| compound | space group | case | method | remark | near-Fermi-level density of states (DOS, window half-width ≈ 0.2 eV) [states/eV per atom] | Fermi-surface average of v_F [10⁵ m/s] | electron spin polarization in an energy window around E_F [%] | maximum site-projected spin moment [μB] |
|---|---|---|---|---|---|---|---|---|
| VMnIrRh | Pmmm | +4.5% biaxial strain in the (001) plane | v2-sregTM | doubtful | 0.898 | 3.771 | -28.83 | 2.594 |